Computed values

With DFT (r2SCAN), we obtain for Li2PtGa (F-43m) (remark: not checked against measurements) a Li s contribution to the projected density of states at the Fermi level of 6 %, a Li p-orbital share of the PDOS at EF of 4 %, a Pt s contribution to the projected density of states at the Fermi level of 4 %, a Pt p-orbital share of the PDOS at EF of 4 %, a Pt-d fraction of the projected DOS at the Fermi energy of 24 % and a Ga s contribution to the projected density of states at the Fermi level of 5 %.

Calculations on Ge2LuNi2 (I4/mmm) with DFT (r2SCAN) (remark: not checked against measurements) yield a Lu s contribution to the projected density of states at the Fermi level of 1 %, a Lu-d fraction of the projected DOS at the Fermi energy of 22 %, a Ni s contribution to the projected density of states at the Fermi level of 1 %, a Ni p-orbital share of the PDOS at EF of 2 %, a Ni-d fraction of the projected DOS at the Fermi energy of 51 % and a Ge s contribution to the projected density of states at the Fermi level of 2 %.

Calculations on B2Ir3Lu (P6/mmm) with DFT (r2SCAN) (remark: not checked against measurements; the lattice has imaginary phonons at 295 K in one or more functionals) yield a B p-orbital share of the PDOS at EF of 15 %.

With DFT (r2SCAN), we obtain for Ni5Ga3 (Cmmm) (with the a axis shorter than b) (remark: not checked against measurements) a Ni s contribution to the projected density of states at the Fermi level of 3 %, a Ni p-orbital share of the PDOS at EF of 1 %, a Ni-d fraction of the projected DOS at the Fermi energy of 74 %, a Ga s contribution to the projected density of states at the Fermi level of 2 % and a Ga p-orbital share of the PDOS at EF of 19 %.

Calculations on AlCu2Ti (Fm-3m) with DFT (r2SCAN) (remark: not checked against measurements) yield a Ti s contribution to the projected density of states at the Fermi level of 3 %, a Ti p-orbital share of the PDOS at EF of 1 %, a Ti-d fraction of the projected DOS at the Fermi energy of 64 %, an Al p-orbital share of the PDOS at EF of 11 %, a Cu s contribution to the projected density of states at the Fermi level of 3 % and a Cu p-orbital share of the PDOS at EF of 5 %.

Calculations on δ-NTa (Fm-3m) with DFT (r2SCAN) (remark: not checked against measurements; the lattice has imaginary phonons at 295 K in one or more functionals) yield a Ta s contribution to the projected density of states at the Fermi level of 2 %, a Ta-d fraction of the projected DOS at the Fermi energy of 80 %, a N s contribution to the projected density of states at the Fermi level of 1 % and a N p-orbital share of the PDOS at EF of 16 %.

Calculations on CuInPt2 (P4/mmm) with DFT (r2SCAN) (remark: not checked against measurements) yield a Pt s contribution to the projected density of states at the Fermi level of 7 %, a Pt p-orbital share of the PDOS at EF of 5 %, a Pt-d fraction of the projected DOS at the Fermi energy of 44 %, a Cu s contribution to the projected density of states at the Fermi level of 1 %, a Cu p-orbital share of the PDOS at EF of 2 % and a Cu-d fraction of the projected DOS at the Fermi energy of 14 %.

With DFT (r2SCAN), we obtain for LaPd2Si2 (I4/mmm) (remark: not checked against measurements) a Pd-d fraction of the projected DOS at the Fermi energy of 31 %, a Si s contribution to the projected density of states at the Fermi level of 4 %, a Si p-orbital share of the PDOS at EF of 29 % and a Si-d fraction of the projected DOS at the Fermi energy of 1 %.